compound, system, functional, remark, "F 1s BE shift, initial-state part (reference: F bonded to Mo in gas-phase MoF₆) [eV]"
clean GaAs(110) surface, "F atom (bonded to Mo; one of 6 alike) of intact adsorbed MoF6, areal coverage of 0.74 per square nanometer", r2SCAN ΔSCF on r2SCAN+rVV10 geometries, not checked against measurements, -1.30